Relaxed structures from a DFT study of Al on Ag's site at the 1/2⟨110⟩ edge dislocation in Ag (Fm-3m)

They can include metastable forms and reference structures, such as a clean host or a free molecule. Learned potentials proposed many of the starting structures, and made any amorphous part.

The defect in the dipole's cell (Ag743Al), relaxed in PBEsol with the first 502 atoms held:
744
Lattice="44.7243 0 0 0.0742 28.0606 2.4825 0 0 9.93" pbc="T T T"
Ag 2.851 1.278 0.74
Ag 17.828 1.309 0.727
Ag 5.831 1.37 0.713
Ag 8.823 1.406 0.7
Ag 11.834 1.407 0.698
Ag 14.84 1.382 0.706
Ag 21.371 8.113 0.733
Ag 35.686 0.871 0.828
Ag 38.652 0.923 0.821
Ag 41.619 1.02 0.801
Ag 44.594 1.149 0.772
Ag 20.813 1.187 0.76
Ag 2.205 8.219 0.763
Ag 18.615 8.267 0.823
Ag 4.942 8.344 0.886
Ag 15.89 8.344 0.969
Ag 7.666 8.354 1.034
Ag 10.408 8.318 1.119
Ag 13.159 8.323 1.093
Ag 7.291 3.689 1.427
Ag 10.323 3.689 1.405
Ag 13.361 3.683 1.412
Ag 16.388 3.652 1.448
Ag 22.384 3.413 1.539
Ag 1.283 3.509 1.516
Ag 19.396 3.549 1.497
Ag 4.277 3.631 1.471
Ag 36.99 10.206 1.524
Ag 39.812 10.262 1.542
Ag 28.304 3.215 1.581
Ag 31.247 3.175 1.585
Ag 34.188 3.17 1.587
Ag 37.128 3.201 1.586
Ag 25.353 3.294 1.567
Ag 40.073 3.27 1.574
Ag 43.03 3.377 1.551
Ag 42.62 10.367 1.566
Ag 0.684 10.513 1.605
Ag 20.121 10.562 1.635
Ag 3.462 10.659 1.667
Ag 6.243 10.733 1.748
Ag 17.342 10.686 1.708
Ag 42.49 17.479 1.653
Ag 0.55 17.631 1.697
Ag 3.353 17.748 1.724
Ag 6.171 17.817 1.743
Ag 14.646 17.824 1.748
Ag 9.02 10.729 1.817
Ag 11.79 10.718 1.832
Ag 14.562 10.723 1.789
Ag 8.997 17.844 1.758
Ag 11.822 17.844 1.761
Ag 8.808 5.973 2.09
Ag 11.844 5.965 2.076
Ag 14.892 5.957 2.115
Ag 17.975 5.896 2.209
Ag 5.738 5.956 2.161
Ag 41.464 5.625 2.344
Ag 23.972 5.651 2.331
Ag 44.409 5.737 2.311
Ag 21.005 5.773 2.288
Ag 2.676 5.865 2.253
Ag 29.819 5.511 2.363
Ag 32.726 5.492 2.366
Ag 35.631 5.503 2.367
Ag 38.542 5.545 2.361
Ag 26.904 5.562 2.354
Ag 38.371 12.588 2.378
Ag 41.173 12.672 2.41
Ag 43.964 12.809 2.443
Ag 7.437 27.154 2.445
Ag 10.408 27.176 2.444
Ag 13.383 27.163 2.445
Ag 2.026 12.96 2.481
Ag 18.78 12.996 2.5
Ag 4.818 13.067 2.527
Ag 40.976 19.775 2.482
Ag 40.269 26.726 2.541
Ag 43.249 26.849 2.509
Ag 1.503 26.981 2.479
Ag 19.326 27.015 2.471
Ag 4.472 27.089 2.455
Ag 16.354 27.112 2.452
Ag 7.614 13.105 2.576
Ag 10.404 13.104 2.605
Ag 13.193 13.098 2.594
Ag 15.985 13.076 2.55
Ag 43.745 19.926 2.555
Ag 1.839 20.052 2.575
Ag 4.688 20.14 2.578
Ag 7.549 20.188 2.581
Ag 10.413 20.203 2.584
Ag 13.275 20.193 2.583
Ag 16.134 20.155 2.579
Ag 1.36 1.215 3.238
Ag 4.34 1.331 3.207
Ag 19.32 1.252 3.226
Ag 7.325 1.394 3.187
Ag 10.328 1.41 3.181
Ag 13.339 1.399 3.183
Ag 16.335 1.353 3.197
Ag 31.307 7.837 3.17
Ag 34.17 7.833 3.171
Ag 25.595 7.933 3.179
Ag 28.447 7.867 3.174
Ag 37.033 7.854 3.174
Ag 39.893 7.911 3.177
Ag 22.768 8.042 3.195
Ag 42.737 8.008 3.181
Ag 0.821 8.142 3.21
Ag 39.749 14.986 3.238
Ag 37.169 0.891 3.308
Ag 40.134 0.966 3.295
Ag 43.105 1.082 3.269
Ag 19.987 8.192 3.252
Ag 3.578 8.291 3.299
Ag 42.539 15.107 3.282
Ag 0.601 15.26 3.319
Ag 17.251 8.322 3.375
Ag 6.304 8.363 3.445
Ag 3.395 15.386 3.351
Ag 17.415 15.407 3.36
Ag 6.198 15.457 3.383
Ag 9.004 15.478 3.409
Ag 11.808 15.476 3.415
Ag 14.612 15.46 3.395
Ag 0.195 22.325 3.434
Ag 3.134 22.431 3.405
Ag 6.052 22.502 3.391
Ag 8.961 22.537 3.387
Ag 11.866 22.54 3.388
Ag 14.774 22.515 3.392
Ag 14.527 8.338 3.522
Ag 41.941 22.197 3.485
Ag 9.034 8.334 3.572
Ag 11.785 8.315 3.603
Ag 5.781 3.67 3.93
Ag 8.806 3.692 3.894
Ag 11.843 3.686 3.887
Ag 14.876 3.675 3.91
Ag 23.871 3.349 4.037
Ag 41.549 3.32 4.047
Ag 44.516 3.442 4.017
Ag 20.892 3.481 4.002
Ag 2.778 3.575 3.977
Ag 17.894 3.609 3.955
Ag 35.578 10.193 3.999
Ag 38.402 10.228 4.015
Ag 41.218 10.309 4.035
Ag 26.83 3.249 4.058
Ag 29.776 3.19 4.066
Ag 32.718 3.168 4.068
Ag 35.658 3.181 4.069
Ag 38.599 3.23 4.064
Ag 44.016 10.436 4.065
Ag 21.511 10.482 4.09
Ag 2.073 10.59 4.115
Ag 41.101 17.405 4.104
Ag 18.733 10.634 4.151
Ag 4.852 10.708 4.189
Ag 15.952 10.715 4.233
Ag 43.88 17.557 4.16
Ag 1.949 17.695 4.195
Ag 4.76 17.789 4.216
Ag 7.584 17.835 4.234
Ag 10.41 17.846 4.244
Ag 13.234 17.837 4.239
Ag 16.056 17.802 4.22
Ag 43.327 24.556 4.23
Ag 1.575 24.684 4.197
Ag 4.529 24.784 4.176
Ag 7.472 24.844 4.168
Ag 16.298 24.805 4.175
Ag 10.412 24.866 4.168
Ag 13.353 24.854 4.169
Ag 7.633 10.738 4.27
Ag 10.406 10.721 4.314
Ag 13.175 10.72 4.3
Ag 40.337 24.427 4.273
Ag 16.433 5.937 4.64
Ag 7.278 5.972 4.6
Ag 10.327 5.968 4.559
Ag 13.363 5.963 4.571
Ag 19.499 5.839 4.736
Ag 4.199 5.92 4.693
Ag 28.363 5.532 4.842
Ag 31.273 5.498 4.847
Ag 34.178 5.494 4.849
Ag 37.086 5.52 4.848
Ag 25.441 5.602 4.827
Ag 40.001 5.581 4.837
Ag 22.495 5.708 4.795
Ag 42.932 5.678 4.812
Ag 1.173 5.801 4.769
Ag 39.773 12.623 4.877
Ag 42.57 12.736 4.909
Ag 0.633 12.886 4.944
Ag 2.988 27.04 4.948
Ag 5.954 27.127 4.931
Ag 14.869 27.143 4.93
Ag 17.839 27.069 4.942
Ag 8.922 27.17 4.926
Ag 11.896 27.174 4.927
Ag 3.421 13.022 4.986
Ag 17.383 13.045 5.007
Ag 6.216 13.094 5.035
Ag 42.354 19.851 5.01
Ag 38.779 26.68 5.037
Ag 41.759 26.784 5.008
Ag 44.739 26.916 4.976
Ag 9.01 13.107 5.078
Ag 11.798 13.101 5.087
Ag 14.588 13.092 5.058
Ag 0.425 19.994 5.052
Ag 3.261 20.101 5.06
Ag 6.118 20.168 5.062
Ag 8.981 20.199 5.065
Ag 11.844 20.201 5.067
Ag 14.705 20.178 5.064
Ag 44.594 1.149 5.736
Ag 20.813 1.187 5.725
Ag 2.851 1.278 5.705
Ag 17.828 1.309 5.692
Ag 5.831 1.37 5.678
Ag 8.823 1.406 5.665
Ag 11.834 1.407 5.663
Ag 14.84 1.382 5.671
Ag 29.877 7.848 5.654
Ag 32.739 7.832 5.652
Ag 35.602 7.84 5.655
Ag 27.019 7.895 5.659
Ag 38.464 7.878 5.658
Ag 24.177 7.982 5.667
Ag 41.318 7.954 5.66
Ag 21.371 8.113 5.698
Ag 44.147 8.07 5.673
Ag 2.206 8.219 5.728
Ag 41.145 15.039 5.744
Ag 35.686 0.87 5.793
Ag 38.651 0.923 5.786
Ag 41.619 1.02 5.766
Ag 18.615 8.267 5.788
Ag 43.932 15.184 5.784
Ag 1.997 15.329 5.818
Ag 4.796 15.429 5.849
Ag 4.942 8.344 5.851
Ag 15.89 8.344 5.934
Ag 16.013 15.44 5.86
Ag 7.601 15.472 5.88
Ag 10.407 15.479 5.898
Ag 13.21 15.471 5.89
Ag 43.437 22.262 5.939
Ag 1.668 22.382 5.9
Ag 4.594 22.471 5.879
Ag 7.507 22.523 5.871
Ag 10.414 22.542 5.87
Ag 13.32 22.531 5.872
Ag 16.231 22.489 5.879
Ag 7.666 8.354 5.999
Ag 40.428 22.137 6.005
Ag 10.408 8.318 6.084
Ag 13.159 8.323 6.058
Ag 4.277 3.631 6.436
Ag 7.291 3.689 6.392
Ag 10.324 3.689 6.37
Ag 13.361 3.683 6.378
Ag 16.388 3.652 6.413
Ag 28.304 3.215 6.546
Ag 25.353 3.294 6.532
Ag 40.073 3.27 6.54
Ag 22.384 3.413 6.504
Ag 43.03 3.377 6.516
Ag 1.283 3.509 6.481
Ag 19.396 3.549 6.462
Ag 36.99 10.206 6.489
Ag 39.812 10.262 6.507
Ag 42.62 10.367 6.531
Ag 31.247 3.175 6.55
Ag 34.188 3.17 6.552
Ag 37.128 3.201 6.55
Ag 0.684 10.512 6.57
Ag 20.121 10.562 6.6
Ag 3.462 10.659 6.632
Ag 42.49 17.479 6.618
Ag 8.942 24.859 6.65
Ag 6.243 10.733 6.713
Ag 17.343 10.687 6.673
Ag 0.55 17.631 6.662
Ag 3.353 17.748 6.689
Ag 6.171 17.817 6.708
Ag 8.997 17.844 6.723
Ag 11.822 17.844 6.725
Ag 14.646 17.824 6.713
Ag 41.834 24.489 6.733
Ag 0.092 24.622 6.695
Ag 3.054 24.738 6.667
Ag 6.001 24.819 6.653
Ag 14.825 24.834 6.654
Ag 17.773 24.765 6.664
Ag 11.883 24.864 6.651
Ag 9.02 10.73 6.781
Ag 11.79 10.718 6.797
Ag 14.563 10.723 6.754
Ag 11.843 5.965 7.041
Ag 5.738 5.956 7.126
Ag 8.807 5.973 7.055
Ag 14.893 5.957 7.08
Ag 2.676 5.865 7.218
Ag 17.974 5.896 7.174
Ag 29.819 5.511 7.328
Ag 32.726 5.492 7.331
Ag 35.631 5.503 7.332
Ag 38.542 5.546 7.326
Ag 26.904 5.562 7.319
Ag 41.464 5.625 7.309
Ag 23.972 5.651 7.296
Ag 44.409 5.737 7.276
Ag 21.005 5.773 7.252
Ag 38.371 12.589 7.343
Ag 41.173 12.673 7.375
Ag 43.964 12.809 7.408
Ag 2.026 12.96 7.446
Ag 40.976 19.775 7.447
Ag 1.503 26.981 7.444
Ag 19.326 27.015 7.436
Ag 4.472 27.089 7.42
Ag 16.354 27.112 7.416
Ag 7.437 27.154 7.41
Ag 10.408 27.176 7.409
Ag 13.383 27.163 7.411
Ag 18.78 12.996 7.465
Ag 4.818 13.067 7.492
Ag 7.614 13.105 7.541
Ag 15.985 13.076 7.515
Ag 43.745 19.926 7.52
Ag 1.839 20.052 7.54
Ag 4.688 20.14 7.543
Ag 7.549 20.188 7.546
Ag 10.413 20.203 7.549
Ag 13.275 20.193 7.548
Ag 16.134 20.155 7.544
Ag 40.269 26.726 7.506
Ag 43.249 26.849 7.474
Ag 10.404 13.104 7.57
Ag 13.192 13.098 7.559
Ag 10.327 1.41 8.146
Ag 13.339 1.398 8.148
Ag 31.307 7.837 8.135
Ag 34.17 7.833 8.136
Ag 25.595 7.933 8.144
Ag 28.447 7.867 8.139
Ag 37.033 7.854 8.139
Ag 39.893 7.911 8.141
Ag 42.737 8.008 8.146
Ag 43.105 1.082 8.234
Ag 1.36 1.215 8.203
Ag 4.34 1.331 8.172
Ag 19.32 1.252 8.191
Ag 7.325 1.394 8.152
Ag 16.335 1.353 8.162
Ag 22.768 8.043 8.16
Ag 0.821 8.142 8.175
Ag 19.987 8.192 8.217
Ag 39.749 14.986 8.203
Ag 42.539 15.107 8.247
Ag 37.169 0.891 8.273
Ag 40.134 0.966 8.26
Ag 3.578 8.291 8.264
Ag 17.251 8.322 8.34
Ag 0.601 15.26 8.284
Ag 3.395 15.386 8.316
Ag 17.414 15.407 8.325
Ag 6.198 15.457 8.348
Ag 6.304 8.363 8.41
Ag 9.004 15.478 8.374
Ag 11.808 15.476 8.38
Ag 14.612 15.46 8.36
Ag 41.941 22.198 8.45
Ag 0.196 22.325 8.399
Ag 3.134 22.43 8.37
Ag 6.052 22.502 8.356
Ag 8.961 22.537 8.352
Ag 11.866 22.54 8.353
Ag 14.774 22.515 8.357
Ag 9.034 8.333 8.537
Ag 14.527 8.338 8.487
Ag 11.785 8.315 8.568
Ag 2.778 3.575 8.942
Ag 17.894 3.609 8.92
Ag 5.782 3.67 8.895
Ag 8.805 3.692 8.86
Ag 11.843 3.686 8.852
Ag 14.877 3.675 8.874
Ag 26.83 3.249 9.023
Ag 29.776 3.19 9.031
Ag 32.718 3.168 9.033
Ag 35.658 3.181 9.034
Ag 38.599 3.23 9.029
Ag 23.871 3.349 9.002
Ag 41.55 3.319 9.012
Ag 44.516 3.442 8.982
Ag 20.893 3.481 8.967
Ag 35.578 10.193 8.964
Ag 38.402 10.228 8.98
Ag 41.218 10.309 9
Ag 44.016 10.436 9.03
Ag 21.51 10.483 9.055
Ag 2.073 10.59 9.08
Ag 18.732 10.634 9.116
Ag 41.101 17.405 9.068
Ag 43.88 17.557 9.124
Ag 4.529 24.783 9.141
Ag 7.472 24.844 9.133
Ag 16.298 24.805 9.14
Ag 10.413 24.866 9.133
Ag 13.353 24.854 9.134
Ag 4.852 10.708 9.154
Ag 7.633 10.737 9.235
Ag 15.952 10.715 9.198
Ag 1.949 17.695 9.159
Ag 4.761 17.789 9.18
Ag 7.584 17.835 9.198
Ag 10.41 17.847 9.208
Ag 13.234 17.837 9.203
Ag 16.056 17.802 9.184
Ag 40.337 24.427 9.238
Ag 43.327 24.556 9.195
Ag 1.575 24.684 9.162
Ag 10.405 10.721 9.279
Ag 13.175 10.721 9.265
Ag 10.328 5.968 9.524
Ag 13.363 5.963 9.535
Ag 16.434 5.937 9.606
Ag 7.278 5.973 9.566
Ag 1.173 5.801 9.734
Ag 19.5 5.839 9.701
Ag 4.199 5.92 9.658
Ag 28.363 5.532 9.807
Ag 31.273 5.498 9.812
Ag 34.178 5.494 9.814
Ag 37.086 5.52 9.813
Ag 25.441 5.602 9.792
Ag 40.001 5.581 9.802
Ag 22.495 5.708 9.76
Ag 42.932 5.678 9.777
Ag 39.773 12.623 9.842
Ag 42.57 12.736 9.874
Ag 0.633 12.886 9.909
Ag 44.739 26.916 9.94
Ag 2.988 27.04 9.912
Ag 5.954 27.127 9.895
Ag 14.869 27.143 9.894
Ag 17.839 27.069 9.906
Ag 8.921 27.17 9.89
Ag 11.896 27.174 9.892
Ag 3.421 13.022 9.951
Ag 17.383 13.045 9.972
Ag 6.216 13.094 10
Ag 9.01 13.106 10.043
Ag 14.588 13.092 10.023
Ag 42.354 19.851 9.974
Ag 0.425 19.994 10.016
Ag 3.261 20.101 10.024
Ag 6.118 20.168 10.026
Ag 8.981 20.199 10.029
Ag 11.844 20.201 10.031
Ag 14.705 20.178 10.028
Ag 38.779 26.68 10.001
Ag 41.759 26.784 9.972
Ag 11.798 13.101 10.052
Ag 29.877 7.848 10.619
Ag 32.739 7.832 10.617
Ag 35.602 7.84 10.62
Ag 27.019 7.895 10.624
Ag 38.464 7.878 10.623
Ag 24.177 7.982 10.632
Ag 41.318 7.954 10.625
Ag 44.147 8.07 10.638
Ag 41.145 15.039 10.708
Ag 43.932 15.184 10.748
Ag 1.997 15.329 10.782
Ag 4.796 15.429 10.813
Ag 16.014 15.439 10.824
Ag 7.601 15.472 10.844
Ag 4.595 22.471 10.843
Ag 7.507 22.523 10.835
Ag 10.414 22.542 10.834
Ag 13.32 22.531 10.836
Ag 16.231 22.489 10.843
Ag 10.406 15.479 10.862
Ag 13.21 15.471 10.854
Ag 43.437 22.262 10.903
Ag 1.668 22.382 10.864
Ag 40.428 22.137 10.969
Ag 3.054 24.739 11.631
Ag 6.002 24.819 11.617
Ag 14.825 24.834 11.618
Ag 17.773 24.765 11.628
Ag 8.943 24.859 11.614
Ag 11.883 24.864 11.615
Ag 41.834 24.489 11.697
Ag 0.092 24.622 11.659
Ag 26.769 0.942 0.814
Ag 29.736 0.877 0.825
Ag 32.707 0.855 0.825
Ag 23.798 1.05 0.79
Ag 28.517 10.22 1.53
Ag 31.339 10.193 1.513
Ag 34.164 10.189 1.512
Ag 25.702 10.289 1.554
Ag 22.903 10.408 1.585
Ag 39.712 17.346 1.583
Ag 25.828 17.367 1.599
Ag 23.058 17.522 1.659
Ag 20.272 17.667 1.7
Ag 17.466 17.769 1.726
Ag 32.768 19.721 2.141
Ag 30.009 19.711 2.16
Ag 35.517 19.692 2.204
Ag 32.761 12.556 2.338
Ag 35.565 12.558 2.348
Ag 38.245 19.676 2.345
Ag 27.155 12.611 2.386
Ag 29.957 12.569 2.353
Ag 24.357 12.707 2.422
Ag 27.307 19.674 2.363
Ag 21.568 12.855 2.459
Ag 24.585 19.811 2.499
Ag 25.296 26.747 2.527
Ag 22.306 26.886 2.499
Ag 21.811 19.963 2.558
Ag 18.987 20.079 2.574
Ag 31.265 26.621 2.567
Ag 34.285 26.626 2.57
Ag 37.286 26.649 2.563
Ag 28.273 26.657 2.555
Ag 28.583 14.949 3.194
Ag 31.373 14.933 3.154
Ag 34.161 14.929 3.15
Ag 36.954 14.933 3.186
Ag 25.788 15.01 3.248
Ag 28.253 0.905 3.304
Ag 31.222 0.862 3.308
Ag 34.197 0.858 3.309
Ag 25.284 0.993 3.287
Ag 22.306 1.118 3.258
Ag 23.001 15.15 3.289
Ag 20.212 15.299 3.326
Ag 20.626 22.358 3.428
Ag 17.69 22.454 3.403
Ag 26.646 22.106 3.548
Ag 23.597 22.233 3.477
Ag 29.732 22.066 3.649
Ag 38.895 22.092 3.569
Ag 32.776 22.068 3.68
Ag 35.817 22.061 3.65
Ag 32.774 17.315 3.921
Ag 35.543 17.301 3.947
Ag 27.108 10.249 4.023
Ag 29.927 10.204 4.002
Ag 32.752 10.188 3.993
Ag 27.224 17.325 4.037
Ag 30.003 17.312 3.95
Ag 38.322 17.31 4.024
Ag 24.3 10.341 4.051
Ag 24.448 17.443 4.116
Ag 21.669 17.598 4.164
Ag 18.871 17.724 4.197
Ag 22.222 24.593 4.221
Ag 19.251 24.715 4.191
Ag 31.252 24.344 4.34
Ag 34.296 24.344 4.344
Ag 28.222 24.361 4.306
Ag 37.327 24.351 4.317
Ag 25.219 24.454 4.255
Ag 31.396 19.716 4.626
Ag 34.148 19.71 4.642
Ag 31.359 12.559 4.825
Ag 34.163 12.554 4.822
Ag 36.969 12.568 4.845
Ag 28.672 19.683 4.755
Ag 36.884 19.674 4.752
Ag 25.754 12.649 4.888
Ag 28.555 12.583 4.852
Ag 22.962 12.779 4.922
Ag 25.958 19.739 4.932
Ag 39.608 19.711 4.902
Ag 20.175 12.931 4.961
Ag 23.207 19.891 5.021
Ag 29.768 26.636 5.048
Ag 26.783 26.702 5.028
Ag 23.801 26.816 4.995
Ag 20.815 26.953 4.967
Ag 20.404 20.026 5.054
Ag 17.563 20.122 5.06
Ag 32.776 26.622 5.051
Ag 35.789 26.631 5.051
Ag 32.768 14.928 5.629
Ag 35.557 14.927 5.647
Ag 29.979 14.934 5.653
Ag 27.184 14.969 5.706
Ag 38.352 14.95 5.694
Ag 26.77 0.943 5.78
Ag 29.738 0.879 5.79
Ag 32.709 0.856 5.79
Ag 23.796 1.053 5.757
Ag 24.394 15.077 5.753
Ag 21.608 15.228 5.791
Ag 18.815 15.361 5.826
Ag 22.105 22.299 5.931
Ag 19.155 22.41 5.896
Ag 25.108 22.17 5.987
Ag 28.177 22.08 6.083
Ag 37.353 22.067 6.099
Ag 31.251 22.061 6.157
Ag 34.295 22.063 6.151
Ag 31.391 17.308 6.408
Ag 34.159 17.308 6.408
Ag 28.517 10.222 6.495
Ag 31.339 10.194 6.479
Ag 34.164 10.189 6.477
Ag 25.702 10.289 6.519
Ag 28.616 17.303 6.469
Ag 36.931 17.297 6.465
Ag 39.713 17.346 6.548
Ag 22.904 10.409 6.551
Ag 25.839 17.378 6.563
Ag 23.061 17.522 6.626
Ag 20.274 17.667 6.666
Ag 17.466 17.769 6.692
Ag 23.717 24.525 6.719
Ag 20.734 24.658 6.687
Ag 29.733 24.338 6.813
Ag 32.772 24.342 6.826
Ag 35.813 24.342 6.817
Ag 26.715 24.406 6.765
Ag 38.835 24.379 6.778
Ag 32.772 19.717 7.107
Ag 30.033 19.684 7.165
Ag 35.518 19.691 7.171
Ag 29.957 12.571 7.32
Ag 32.76 12.557 7.303
Ag 35.565 12.558 7.314
Ag 38.245 19.676 7.311
Ag 27.155 12.613 7.354
Ag 24.358 12.711 7.388
Ag 21.568 12.856 7.424
Ag 27.337 19.701 7.362
Ag 24.595 19.815 7.465
Ag 21.817 19.964 7.526
Ag 18.989 20.08 7.541
Ag 31.269 26.623 7.532
Ag 34.283 26.623 7.534
Ag 37.286 26.648 7.528
Ag 28.276 26.661 7.524
Ag 25.29 26.757 7.497
Ag 22.306 26.886 7.463
Ag 31.371 14.941 8.121
Ag 34.16 14.93 8.116
Ag 22.305 1.119 8.224
Ag 36.953 14.933 8.151
Ag 25.791 15.023 8.214
Ag 28.582 14.955 8.164
Ag 28.253 0.904 8.269
Ag 31.222 0.862 8.273
Ag 34.196 0.857 8.273
Ag 25.285 0.991 8.252
Ag 23.001 15.153 8.255
Ag 20.213 15.3 8.291
Ag 23.598 22.235 8.436
Ag 20.626 22.358 8.393
Ag 17.691 22.453 8.368
Ag 26.621 22.135 8.509
Ag 38.895 22.093 8.534
Ag 29.704 22.021 8.623
Ag 32.777 22.065 8.636
Ag 35.816 22.061 8.616
Ag 29.995 17.333 8.926
Ag 32.768 17.322 8.884
Ag 35.54 17.302 8.913
Ag 27.108 10.249 8.988
Ag 29.928 10.204 8.967
Ag 32.751 10.189 8.958
Ag 24.301 10.343 9.015
Ag 38.32 17.31 8.988
Ag 27.235 17.354 9.007
Ag 24.454 17.45 9.08
Ag 21.672 17.6 9.131
Ag 18.873 17.724 9.161
Ag 25.209 24.463 9.228
Ag 22.221 24.593 9.185
Ag 19.251 24.715 9.156
Ag 31.243 24.331 9.298
Ag 34.293 24.342 9.307
Ag 28.229 24.353 9.273
Ag 37.327 24.352 9.282
Ag 31.35 19.728 9.603
Ag 34.131 19.711 9.607
Al 28.675 19.657 9.717
Ag 36.877 19.674 9.717
Ag 28.556 12.583 9.817
Ag 31.359 12.562 9.79
Ag 34.163 12.556 9.787
Ag 36.969 12.568 9.809
Ag 25.755 12.653 9.853
Ag 22.961 12.778 9.887
Ag 20.175 12.931 9.926
Ag 39.606 19.711 9.866
Ag 26.014 19.756 9.882
Ag 20.814 26.953 9.931
Ag 23.229 19.893 9.984
Ag 20.412 20.026 10.017
Ag 17.565 20.122 10.024
Ag 29.77 26.635 10.011
Ag 32.772 26.618 10.015
Ag 35.787 26.631 10.015
Ag 26.785 26.698 9.992
Ag 23.797 26.819 9.964
Ag 29.979 14.939 10.618
Ag 32.767 14.933 10.594
Ag 35.556 14.928 10.612
Ag 27.186 14.975 10.668
Ag 38.351 14.95 10.659
Ag 24.393 15.074 10.716
Ag 21.607 15.228 10.755
Ag 18.815 15.36 10.79
Ag 22.106 22.296 10.894
Ag 19.156 22.409 10.861
Ag 28.191 22.009 11.026
Ag 25.098 22.165 10.957
Ag 31.273 22.079 11.12
Ag 34.293 22.064 11.117
Ag 37.352 22.067 11.063
Ag 28.617 17.317 11.434
Ag 31.393 17.314 11.381
Ag 34.158 17.311 11.373
Ag 36.931 17.297 11.429
Ag 26.729 24.378 11.722
Ag 38.835 24.379 11.743
Ag 23.715 24.523 11.688
Ag 20.734 24.657 11.652
Ag 29.722 24.331 11.769
Ag 32.777 24.35 11.794
Ag 35.813 24.343 11.78
